Simulation summary

formula; symmetry; theory; result
La₂RhAgGa; P2₁/m; r2SCAN meta-GGA; "quadrupole coupling size (Ga) 33.4 MHz; highest NQR line (Ga) 17.6 MHz"
BaPdAs; P6₃/mmc; r2SCAN+rVV10; "quadrupole coupling size (As) 105 MHz; highest NQR line (As) 52.5 MHz"
SrSc2Pt2; I4/mmm; r2SCAN meta-GGA; "quadrupole coupling size (Sc) 13.2 MHz; highest NQR line (Sc) 2.83 MHz"
La₂Pd₂Zn; P4/mbm; r2SCAN meta-GGA; "quadrupole coupling size (Pd) 162 MHz; highest NQR line (Pd) 46.1 MHz; field gradient Vzz (Zn) 1.93 ×10²¹ V/m²; field gradient's asymmetry (Zn) 0.00; quadrupole coupling size (Zn) 5.68 MHz; highest NQR line (Zn) 1.71 MHz"